First-principles data

Formula & Functional & Interface energy [J/m²] \\
\hline
Ti₃Rh₅ contact on AlN(0001̄) & r²SCAN & 2.37 \\